HgCd₇S₆Se₂ (space group No. 8) by SevenNet-l3i5+D3(BJ) (machine-learned potential) => incompressibility 56 GPa